Simulation summary

r2SCAN run on NbMoCr₄ [F4̄3m], vanadium replacing Mo, sublattice concentration 1/4 finished: ΔE_sub = -0.22 eV
HISS run on TiIr₃(101̄0) slab [P6₃/mmc], slab thickness = 9.5 Å finished: workfunction = 4.38 eV
HSE06 run on fergusonite yttrium orthovanadate, point defect Ag_V, sublattice concentration 1/4 finished: computed ε(lowest unoccupied) − ε(highest occupied) = 1.590 eV
r2SCAN run on Sr3Al11 [Immm] finished: a-axis lattice constant = 4.485 Å, unit-cell parameter b = 10.28 Å, c lattice constant = 13.22 Å